First-principles data

With PBEsol + Landauer transport, we obtain for Ru at the Σ9 (111)/(-1-15)[1-10] asymmetric tilt grain boundary in fcc Cu (substituting for Cu, 3.01 solute atoms per nm²) (remark: the same calculation in r2SCAN missed its lab check on pure metals' clean boundaries; a lower structure may exist; may not be converged) a segregation-induced change in GB specific resistance of 0.194 fΩ m², an area-specific resistance of 0.338 fΩ m², a mean electron reflection probability for incidence from the (111) grain of 26.9 %, a mean electron reflection probability for incidence from the (-1-15) grain of 28.1 % and a Landauer conductance per unit area of 0.8139 ×10¹⁵ S/m².
Calculations on B at the Σ11 (332)[1-10] symmetric tilt grain boundary in bcc W (interstitial, 1.06 solute atoms per nm²) with r2SCAN + Landauer transport (remark: this method missed its lab check on pure metals' clean boundaries; the functionals differ widely on the added resistance; may not be converged) yield a segregation-induced change in GB specific resistance of -0.090 fΩ m², an area-specific resistance of 1.65 fΩ m², a mean electron reflection probability of 58.1 % and a Landauer conductance per unit area of 0.3519 ×10¹⁵ S/m².
Calculations on magnesium at a Σ7 (321)[-111] symmetrical tilt grain boundary in face-centered cubic iridium (substituting for Ir, 1.21 solute atoms per nm²) with r2SCAN + Landauer transport (remark: this method missed its lab check on pure metals' clean boundaries; may not be converged) yield a segregation-induced change in GB specific resistance of 0.034 fΩ m², an area-specific resistance of 0.789 fΩ m², a mean electron reflection probability of 61.2 % and a Landauer conductance per unit area of 0.7764 ×10¹⁵ S/m².
With LAK + Landauer transport, we obtain for Cu solute at the Σ9 (114)[1-10] STGB in fcc Rh (substituting for Rh, 0.82 solute atoms per nm²) (remark: the same calculation in r2SCAN missed its lab check on pure metals' clean boundaries; may not be converged) a segregation-induced change in GB specific resistance of 0.025 fΩ m², an area-specific resistance of 0.424 fΩ m², a mean electron reflection probability of 50.4 % and a Landauer conductance per unit area of 1.187 ×10¹⁵ S/m².